compound, symmetry, case, theory, remark, result
Pd₃Zr, I4/mmm, -, DFT (LDA), -, DOS within ~0.2 eV of E_F 0.390 states/eV per atom; mean magnitude of the group velocity on the Fermi surface 4.781 10⁵ m/s
Ag₂Sr₂Ge(010) slab, C2/c, 11.9 Å slab, DFT-PBEsol, -, DOS within ~0.2 eV of E_F 0.443 states/eV per atom
AgPdF₄(100) slab, C2/m, 3.6 Å slab, DFT-PBEsol, -, DOS within ~0.2 eV of E_F 0.298 states/eV per atom
B2 CoZr(110) slab, Pm3̄m, 6.7 Å slab, MVS, not the ground state, DOS within ~0.2 eV of E_F 0.790 states/eV per atom; spin polarization ratio near the Fermi energy -15.17 %; maximum site-projected spin moment 1.425 μB
NiCo(112̄0) slab, P6̄m2, 3.7 Å slab, BEEF-vdW, -, DOS within ~0.2 eV of E_F 1.779 states/eV per atom; spin polarization ratio near the Fermi energy -80.60 %; maximum site-projected spin moment 1.957 μB
AlCo₃Nb₂(101̄0) slab, P6₃/mmc, 8.4 Å slab, DFT-PBEsol, -, DOS within ~0.2 eV of E_F 1.278 states/eV per atom
Pd4Cu, I4/mmm, "(110) surface, 5.8 Å film", BEEF-vdW, doubtful, DOS within ~0.2 eV of E_F 1.788 states/eV per atom
WMoGe2, P-6m2, "(11-20) surface, 11.1 Å film", DFT-PBEsol, -, DOS within ~0.2 eV of E_F 0.455 states/eV per atom
Ca2Au2Zn, -, "(100) film, about 11 Å thick (on the ordered crystal's own axes), with Y for the outermost Ca", DFT-PBEsol, doubtful, DOS within ~0.2 eV of E_F 0.614 states/eV per atom
CuFeZr₃(100) slab, C2/m, 11.8 Å slab, DFT-r2SCAN, -, DOS within ~0.2 eV of E_F 0.884 states/eV per atom
ZrPtSi2, Cmcm, "(001) surface, 3.9 Å film", r²SCAN+SOC, -, DOS within ~0.2 eV of E_F 0.487 states/eV per atom
ordered ZrIn₀.₅Al₀.₅(100) slab, I4̄m2, 8.3 Å slab, DFT (LDA), -, DOS within ~0.2 eV of E_F 0.833 states/eV per atom